Computed values

Within transition-state theory on r2SCAN+rVV10, the reaction Al-O + NH3 → Al-NH2 + H-O of one molecule with one Al-O bond in amorphous-phase Al₂SiO₅ (at one 1.72 Å bond picked for a low transition state and for a low product, with the attacked Al bonded to 4 O, and the leaving O to 2 Al at an angle of 169° to the bond) (remark: not checked against measurements; a learned potential made the glass; other bonds change too; may be several orders of magnitude too high; the search is unsure in glasses with a metal; the attacked bond doesn't fully break; no tunnelling or back reaction) is found to have a log10 of the rate per bond in s⁻¹ (in equilibrium with the gas at 1 bar, 25 °C) of -9.9.

Within transition-state theory on r2SCAN+rVV10, the reaction Si-H + NH3 → Si-NH2 + H2 of one molecule with one Si-H bond in a-Si:H (10% H, H₁₂Si₁₀₈ cell) (at one 1.5 Å bond picked as typical, with the attacked Si bonded to H at 1.50, Si at 2.33, Si at 2.35 and Si at 2.48 Å, and the leaving H to 1 Si) (remark: not checked against measurements; a learned potential made the glass; other bonds change too; some cells of the glass have a lower form; may be several orders of magnitude too high; the highest of 2 saddles; no tunnelling or back reaction) is found to have a log10 of the rate per bond in s⁻¹ (in equilibrium with the gas at 1 bar, 25 °C) of -13.3.